Task: estimate the r²SCAN result for an O atom (neighbours Zn at 1.96 Å (which has 4 O), Zn at 2.02 Å (4 O), Zn at 2.08 Å (3 O), In at 2.26 Å (6 O); 2.35 Å from the defect) at an O vacancy (charge 0; the missing O was bonded to 4 Zn; nearest metals Zn at 1.6 Å, Zn at 1.6 Å, Zn at 1.7 Å, Zn at 2.1 Å and Ga at 3.5 Å) in amorphous InGaZnO_x (In/Ga/Zn molar ratio 5/1/6) (remark: not checked against measurements; a learned potential made the glass; with the core hole its sign may differ).
Answer: O 1s binding energy shift in the initial-state approximation, relative to the O mean in the pristine film 0.26 eV and O 1s BE shift (initial state only, same atom, defective minus pristine) 0.39 eV

Task: estimate the r²SCAN result for an O atom (bonded to 2 Ga and 1 Zn; 3.21 Å from the defect) at interstitial H (charge -1; as H on metal; nearest metals Ga at 1.6 Å, Zn at 1.8 Å, Ga at 2.9 Å, Ga at 3.2 Å and Zn at 3.2 Å) in amorphous Ga-Zn oxide (Ga:Zn = 2:1) (remark: not checked against measurements; a learned potential made the glass; usually not the lowest form at this charge; without the cell's charged background, about 0.2 eV higher per unit of positive charge; with the core hole its sign may differ).
Answer: O 1s binding energy shift in the initial-state approximation, relative to the O mean in the pristine film -0.73 eV and O 1s BE shift (initial state only, same atom, defective minus pristine) -0.33 eV